Simulation summary

SnPb$_{3}$SSe$_{3}$ (Cm, #8)
functional: PBEsol
Voigt–Reuss–Hill shear modulus: 30.63 GPa
Hill-averaged Young's modulus: 77.50 GPa
Poisson's ratio ν$_{H}$ in the Hill approximation: 0.265
polycrystalline P-wave velocity: 3.526 km/s
polycrystalline shear wave velocity: 1.994 km/s
Debye temperature (elastic): 219.5 K

In$_{2}$ZnTi (P4/mmm, #123)
functional: PBEsol
remark: doubtful: differences from other cells or methods may come from unequal k-meshes, smearings or other settings
Voigt–Reuss–Hill shear modulus: 54.96 GPa
Hill-averaged Young's modulus: 138.5 GPa
elastic stiffness coefficient c$_{11}$: 170.8 GPa
elastic stiffness coefficient c$_{12}$: 58.33 GPa
elastic stiffness coefficient c$_{13}$: 60.35 GPa
elastic stiffness coefficient c$_{33}$: 166.3 GPa